Calculated properties

## LiGaAl [Cmmm], wavelength: 250, thickness: 10
PBEsol, for the best-conducting or the mean polarisation results
lowest plasmon energy for the electric field along the most conductive direction or averaged over directions: 13.61 eV

## Ga2GeSb2Te5 [P-3m1]
r2SCAN+rVV10 results
E_f: -0.2 eV/atom

## InAlSiO4 [P21/c]
r2SCANh results
net magnetic moment μ: 0.0 μ_B/atom

## BaBe2N2 [I4/mcm], temperature: 300
DFT (PBEsol) results
τ_4ph⁻¹/τ_tot⁻¹ of heat-carrying modes (300 K, BTE, PBEsol): 9 %
phonon mean free path at 50% cumulative lattice thermal conductivity at room temperature (BTE, PBEsol): 14.6 nm